hybrid DFT (HSE06) gives AgInGeS4 (Pna2_1, No. 33) a calculated E<sub>g</sub>^dir of 2.33 eV.

SCAN predicts that InIr<sub>2</sub>O<sub>6</sub> (Cmmm, orthorhombic) has a D<sub>calc</sub> of 9.67 g cm⁻³ and an electronic DOS g(E<sub>F</sub>) of 0.24 per eV per atom.

DFT (r2SCAN) predicts that Mn2CrMo2O12 (Pbcn) has a largest local moment of 3.15 μ_B, a magnetic polarization J of 0.00 T and a FM stabilisation energy against the most favourable competing order of -17 meV per magnetic atom.

DFT (r2SCAN) predicts that a (10-10)-oriented surface of Rb<sub>2</sub>ZnSiH<sub>6</sub> (P6<sub>3</sub>mc, hexagonal) (remark: perhaps lowered by a distortion) has a surface energy of 0.12 J/m^2.

DFT (r2SCAN) predicts that Ti13O15 (Pm-3n) has a calculated bandgap energy of 0.00 eV.

DFT (r2SCAN) predicts that Zr<sub>2</sub>Pt<sub>2</sub>N (P-3m1, trigonal) has a shear modulus of 55 GPa and an elastic modulus of 148 GPa.

DFT (r2SCAN) predicts that Ca<sub>3</sub>Pb<sub>6</sub>Sb<sub>6</sub>H (Cm, monoclinic) (without spin polarization) has a formation enthalpy of -0.41 eV/atom.

hybrid DFT (HSE06) predicts that Pb<sub>5</sub>O<sub>8</sub> (R-3m, rhombohedral) has a calculated bandgap energy of 2.20 eV.

HSE06 with spin-orbit coupling where it matters, averaged at 300 K, over all directions gives Mg<sub>23</sub>ZnSb<sub>4</sub>As<sub>4</sub>N<sub>8</sub> (Pmm2, orthorhombic) a ⟨m<sub>h</sub>*⟩ (HSE06) of 0.29 mₑ.

HSE06+D3 predicts that Cs<sub>4</sub>LiAg<sub>3</sub>Te<sub>2</sub>S<sub>2</sub> (P2, monoclinic) has a calculated bandgap energy of 2.09 eV.

r2SCAN+rVV10 gives NiCoCrNbO<sub>6</sub> (R-3, rhombohedral) a formation enthalpy of -2.12 eV/atom.

DFT (r2SCAN) predicts that HfNi14Si (P4/mmm) has a calculated bandgap energy of 0.00 eV.

r2SCAN+U predicts that YCuO2 (I4/mmm) has a calculated E<sub>g</sub>^dir of 1.84 eV.

the study of doping limits (r2SCAN, against HSE06's band edges) predicts that BaCa(O2)2 (C2/m) has an n-type doping limit below the CBM of 2.69 eV.

hybrid DFT (HSE06) gives MgGe2O5 (Cmcm) a formation enthalpy of -1.94 eV/atom.

RPBE gives the (01-18) surface of La2Y2NiBi3S (R3m) a H adsorption energy (RPBE) of -0.11 eV.

DFT (r2SCAN) gives Lu<sub>6</sub>V<sub>36</sub>C<sub>35</sub> (C2/m, monoclinic) a net magnetic moment μ of 0.00 Bohr magnetons per atom.

DFT (r2SCAN) gives a (2 2 -1)-oriented surface of YThSi<sub>2</sub> (C2/c, monoclinic) a surface energy of 1.11 J/m^2.

DFT (r2SCAN) gives TaNi2Pd (P21/m) a volume of 13.2 A^3/atom.

DFT (r2SCAN) predicts that Na<sub>2</sub>Y<sub>2</sub>Cu(BO<sub>3</sub>)<sub>3</sub> (Ima2, orthorhombic) has a volume of 11.2 A^3/atom.

r2SCAN+rVV10 predicts that AuAlF8 (C2/m) has a formation enthalpy of -2.12 eV/atom.

DFT (r2SCAN) gives a (1 0 0)-oriented surface of MnCo<sub>8</sub> (I4/mmm, tetragonal) a surface energy of 2.54 J/m^2.

r2SCAN+rVV10 gives B3ON2F (P1) a formation enthalpy of -1.98 eV/atom.

DFT (r2SCAN) gives Zr<sub>57</sub>O<sub>23</sub> (P321, trigonal) a formation enthalpy of -1.70 eV/atom.